DFT results

| Crystal | Symmetry | System | Method | Remark | Result |
|---|---|---|---|---|---|
| tetragonal Cu4Ni3Rh | I4/mmm | - | PBEsol+SOC | - | total magnetic moment per atom 0.17 μB per atom |
| trigonal Sn2TiHfS8 | P3m1 | - | HSE06+D3(BJ) | - | calculated smallest direct gap 1.500 eV |
| tetragonal PdNi5 | P4/mmm | - | BLYP | - | atomic volume 12.3 Å³/atom |
| trigonal Pt3TiS3Se5 | P3m1 | - | HSE06+D3(BJ) | doubtful | calculated smallest direct gap 0.640 eV |
| Fe2Pd2Ni3 | C2/m | - | LDA | - | total magnetic moment per atom 1.14 μB per atom |
| tetragonal In2AuNi5 | I4/mmm | same cell size and shape as CoNi5In2 | r2SCAN | - | bulk modulus 223 GPa |
| orthorhombic InMn5 | Cmmm | - | LDA | - | mean density of states in a window of roughly ±0.2 eV centred on E_F 1.019 states/eV per atom; electron spin polarization in an energy window around E_F 5.47 %; largest single-site spin moment (m_max) 2.857 Bohr magnetons |
| rhombohedral WV3Ta2 | R-3m | (11-20) in-plane biaxial strain of -2% | HSE06 | - | atomic volume 15.0 Å³/atom |
| tetragonal CrZr4CN4 | I4mm | - | r2SCAN | - | calculated bandgap energy 0.00 eV |
| Pb2HgS2Te | Cm | - | r2SCAN | without LO-TO splitting | maximum zone-center phonon frequency (no LO-TO splitting) 258 cm⁻¹ |
| rhombohedral ZnTiO3 (zinc metatitanate) | R32 | - | r2SCAN | - | atomic volume 10.4 Å³/atom |
| Hg3Zn5S6Se2 | P3m1 | - | r2SCAN | doubtful: the gap is so narrow that the bands may be inverted | m_e* 0.08 m₀ |
| rhombohedral Ni7Mn | R-3m | same cell size and shape as MnPd7 | r2SCAN | - | mean density of states in a window of roughly ±0.4 eV centred on E_F 1.011 states/eV per atom; electron spin polarization in an energy window around E_F -64.25 %; largest single-site spin moment (m_max) 4.476 Bohr magnetons |
| tetragonal Sn5AuCo4 | P4/mmm | - | PBEsol | - | total magnetic moment per atom 0.21 μB per atom |
| cubic TiScSrBaO6 | F-43m | - | r2SCAN+rVV10 | - | mean density of states in a window of roughly ±0.2 eV centred on E_F 0.598 states/eV per atom |
| AlNbCN | C2/m | - | MACE-MPA-0 (machine-learned potential) | - | formation energy per atom -0.48 eV/atom |